First-principles data

We ran PBEsol on an indium dopant on a palladium site (next to 6 Pd, 1 Pt and 5 Sb) in PtPd3Sb in C2/m (site fraction 1/18) and found that its lattice parameter along the a axis is 8.740 Å, its lattice constant b is 4.051 Å, its unit-cell edge length c is 9.147 Å, its doped-site bond distance d_avg, averaged over the 12 nearest neighbours is 2.943 Å and its change in cell volume per atom is 1.921 %.
We ran r2SCAN on TaNb4Si3 in C2/c and found that its lattice parameter along the a axis is 11.24 Å, its lattice constant b is 10.02 Å and its unit-cell edge length c is 5.093 Å.
When La4GaSb in C2/c is calculated with r2SCAN, the lattice parameter along the a axis is 9.040 Å, the lattice constant b is 14.42 Å and the unit-cell edge length c is 6.312 Å.
When Co5Pt3Pd2 in P4/mmm is calculated with PBEsol, the lattice parameter along the a axis is 2.646 Å and the unit-cell edge length c is 18.35 Å.
We ran r2SCAN on AgIn2Ga9 in P4/mmm and found that its lattice parameter along the a axis is 4.219 Å and its unit-cell edge length c is 12.93 Å.
When UPtSn in P-62m is calculated with PBEsol, the lattice parameter along the a axis is 7.301 Å, the unit-cell edge length c is 4.144 Å, the density is 14.37 g/cm³, the avg. NN distance rNN is 2.854 Å and the shortest interatomic distance is 2.769 Å.
We ran r2SCAN on K2Mg2Si2O7 in P-31m and found that its lattice parameter along the a axis is 5.080 Å and its unit-cell edge length c is 6.591 Å.
We ran PBEsol on Sn2HgBi2 in P-1 and found that its lattice parameter along the a axis is 4.621 Å, its lattice constant b is 5.317 Å, its unit-cell edge length c is 6.586 Å, its density is 10.06 g/cm³, its avg. NN distance rNN is 3.068 Å and its shortest interatomic distance is 3.065 Å.